Computed values

tetragonal LaPt2GaGe in P4/nmm, No. 129 by r2SCAN → energy of formation -1.1 eV/atom
cubic CaRhCu4 in F-43m, No. 216 by r2SCAN → energy of formation -0.1 eV/atom
orthorhombic Ca(HF2)F in Cmce, No. 64 by r2SCAN → energy of formation -3.2 eV/atom
Na2TiSi4O11·2H2O in P4212 by r2SCAN → energy of formation -2.5 eV/atom
C4N4Te in P212121 by r2SCAN+rVV10 → energy of formation 0.5 eV/atom
tetragonal HfZrPt4Zn2 in P4/mmm, No. 123 by r2SCAN → energy of formation -1.0 eV/atom
cubic PdPtIn2 in Fm-3m, No. 225 by r2SCAN → energy of formation -0.5 eV/atom
monoclinic Ca2CuP in P2_1/m, No. 11 by r2SCAN → energy of formation -0.8 eV/atom
triclinic Bi4V2O11 in P1, No. 1 by r2SCAN → energy of formation -1.8 eV/atom
Sr2InAlSe5 in Cmc21 by r2SCAN+rVV10 → energy of formation -1.5 eV/atom
tetragonal Pd14AgBi in P4/mmm, No. 123 by r2SCAN → energy of formation -0.1 eV/atom
monoclinic Ti2Nb3Mo2 in C2/m, No. 12 by r2SCAN → energy of formation 0.0 eV/atom
orthorhombic TiPd4Au in Cmme, No. 67 by r2SCAN → energy of formation -0.4 eV/atom
monoclinic Pr3Si2O8Cl in C2/c, No. 15 by r2SCAN → energy of formation -3.4 eV/atom
Tl2BaSnSe4 in I-42m by r2SCAN+rVV10 → energy of formation -1.0 eV/atom
rhombohedral AgAu12Al6 in R-3, No. 148 by r2SCAN → energy of formation -0.2 eV/atom